Computed values

Crystal & Symmetry & System & Theory & Remark & Surface energy [J/m2] \\
\hline
ZrGe₂O₆ & P3̄1m & (112̄2)-oriented surface & r2SCAN+rVV10 & - & 1.71 \\
NaCaP & P6̄2m & (112̄1)-oriented surface & r²SCAN & may be polar & 0.73 \\
Mn3Fe & Pmmm & (013) surface & r²SCAN & - & 1.92 \\
CoGa₃ & P4₂/mnm & (111)-oriented surface, spin-restricted & r²SCAN & - & 1.06 \\
CaPd₆Sb₄ & P6̄m2 & (101̄2)-oriented surface & r²SCAN & - & 0.83 \\
Ba₄Zr₃O₁₀ & I4/mmm & (001)-oriented surface & r²SCAN & - & 0.58 \\
Mg₃MnSe₄ & P4̄3m & (331)-oriented surface & r2SCAN+rVV10 & may be polar & 0.78 \\
In₂GeS & P4̄m2 & (111)-oriented surface & r2SCAN+rVV10 & - & 0.71 \\